Compound & Symmetry & System & Functional & Remark & Result \\
\hline
(101)-oriented alpha-cristobalite SiO$_{2}$ with 4.9 Q3 Si-OH surface sites per nm² & - & band of the O-H stretch of hydrogen-bonded OH bonded to Hf and Si (one mode per cell) at the reacting site before the step O-HfCl3* + HCOOH → O-HfCl2(O2CH)* + HCl (earlier: HfCl4 binds at O-H and loses Cl as HCl), 1.6 nm² cell & r2SCAN+rVV10 & such values missed their lab check in r2SCAN+rVV10; rough for a hydrogen-bonded group & anharmonic wavenumber (Morse estimate) 3326 cm-1 \\
vacancy-mediated diffusion of substitutional Ru paired with a vacancy on the Rh sublattice along the Σ3 (111)[1-10] symmetric tilt boundary of CsCl-type RhAl & - & - & RPBE & not checked against measurements & segregation energy from the same defect in bulk RhAl (negative if bound) -0.01 eV \\
gallium phosphide (GaP) & - & N–Te defect pair (NP–TeP), charge +1, Cs symmetry, local vibrational mode: the highest of 3, mainly a stretch of Ga-N & RPBE at r2SCAN's lattice & - & harmonic wavenumber (64-site cell, one k-point) 500 cm-1 \\
Si dangling bond back-bonded to three Si atoms near the HfO$_{2}$/Si(001) interface & - & 0.7 Å into the Si from interface 2, the lower (001) face of Si against HfO2, total charge 0, reaction: Si• + HF → Si-F + H & RPBE & one path at one site in one model; the released atom ends up bonded, not free; the reactants have a lower arrangement; a carrier stays in the bands, so the reacting atoms have another charge; not checked against measurements & reaction energy (final less initial state) -0.80 eV \\
clean Ge(100)-p(2×2) with buckled dimers & - & Cl atom (bonded to Zr, and to Ge of the surface) of intact adsorbed ZrCl4, coverage 0.78 per nm² & r2SCAN+rVV10 & - & bond length Cl-Zr 2.51 Å; bond length Cl-Ge (to the surface) 2.50 Å; height above the adsorbate-free surface's top heavy atom 1.6 Å \\
non-crystalline In-Ga oxide of metal composition In:Ga = 1:5 & - & Ga atom (bonded to 4 O at 1.81 to 1.91 Å), defect-free, quenched sample 6 & HSE06 on r2SCAN geometries & such values missed their lab check; a learned potential made the glass & quadrupole coupling C_Q of ⁷¹Ga 27.5 MHz \\
the gas-phase dissociative electron attachment e⁻ + CoCp(CO)(NCMe) → CoCp(NCMe)⁻ + CO & - & NCMe: acetonitrile & r2SCAN-D4//ωB97X-D3(BJ) & not checked against measurements; a ground state's spin is unsure & thermochemical threshold energy at 0 K 0.46 eV \\
Mg3CdTe4 & P-43m & Bi on Mg's site, an ordered alloy, in the growth that favours it most, with chemical potentials relative to the elements of 0 eV for Bi and -1.61 eV for Mg & r2SCAN+rVV10 with HSE06 band edges & an unsure finite-size correction; not checked against measurements & formation energy with Fermi level at valence band top (charge +3) 0.28 eV \\